DFT results

[BLYP] NbVO4 [Cmmm]: formation energy = -2.68 eV/atom
[PBE] trigonal ordered HfS0.5SeTe0.5 [P3m1, #156], 30% unlike-species pairs, P3m1 ordering (remark: doubtful: it includes the strain energy of another functional's geometry): formation energy = -1.31 eV/atom
[PW91] LiVTe2 [R-3m] (remark: doubtful: it includes the strain energy of another functional's geometry): formation energy = -0.54 eV/atom
[PBE] orthorhombic Sn2SbS2Cl3 [Cmc21, #36] (remark: doubtful: it includes the strain energy of another functional's geometry): formation energy = -0.65 eV/atom
[optB88-vdW] trigonal ordered Hf0.5Zr0.5Se1.5Te0.5 [P3m1, #156] (remark: doubtful: it includes the strain energy of another functional's geometry): formation energy = -1.30 eV/atom
[PBEsol] rhombohedral MnCoNi6 [R-3m, #166]: formation energy = 0.08 eV/atom
[PBE] tetragonal Ca2HfNbO6 [P4/mmm, #123]: formation energy = -3.05 eV/atom
[PBEsol] rhombohedral YTiO3 [R-3c, #167]: formation energy = -3.28 eV/atom
[PBE+D4] orthorhombic ordered In0.25Al0.75Sb0.5As0.5 [Amm2, #38]: formation energy = -0.19 eV/atom
[PBE] hexagonal CaHgSb [P-62m, #189] (remark: doubtful: it includes the strain energy of another functional's geometry): formation energy = -0.63 eV/atom
[PBEsol] monoclinic ZnCrSi [C2, #5]: formation energy = 0.03 eV/atom
[r2SCAN] tetragonal La6PbSn [P4/mmm, #123]: formation energy = -0.52 eV/atom